Computed values

formula & space group & case & functional & remark & result \\
\hline
Ta$_{4}$Mo$_{2}$RuCo & #166 & substitutional tungsten impurity at the molybdenum site, 1 of 8 replaced & r²SCAN & - & substitution energy 0.30 eV \\
CsNiC$_{3}$N$_{3}$S$_{3}$ & #14 & neutral nitrogen vacancy (site 2 of 3), 44 atoms per supercell & HSE & - & theoretical widest gap near the Fermi level 1.838 eV; theoretical gap between filled and empty levels 1.838 eV; net spin moment of the cell 7 μB; largest spin moment on one atom 1.701 μB \\
LaCo$_{2}$Ga$_{5}$ & #71 & (100) slab, thickness t = 9.9 Å & DFT-LDA & doubtful: it includes the strain energy of another functional's geometry & surface energy 1.55 J/m² \\
Pd$_{5}$AuCu$_{4}$ & #38 & - & r²SCAN & - & density of states within about 0.4 eV of the Fermi level 0.783 states/eV per atom; shear modulus (Hill average) 45.23 GPa; Young's modulus (Hill average) 124.8 GPa; Poisson's ratio (Hill average) 0.380; longitudinal speed of sound in a polycrystal 4.442 km/s; transverse speed of sound in a polycrystal 1.957 km/s \\